Simulation summary

Hf0.5Zr0.5O2 + 6.25 at.% Er (cation basis), orthorhombic Pbca, antipolar, with 1.56% of O sites empty to balance the dopant charge (clamped to the polar phase's (111) plane at -2% biaxial strain, in its own lowest orientation, one quasi-random Hf15Zr15Er2O63 cell) was studied in HSE06 on r2SCAN+rVV10 geometries (remark: not checked against measurements), where its energy relative to the polar Pca21 film equals -7.4 meV per formula unit.